DFT results

Compound, Symmetry, Functional, Volume [Å³/atom]
H5Mn2Ni6, "R-3m, No. 166", r2SCAN, 7.8